Mg2As2S4BrCl (space group Cm)
functional: MACE-MPA-0 (machine-learned potential)
bulk modulus B: 24 GPa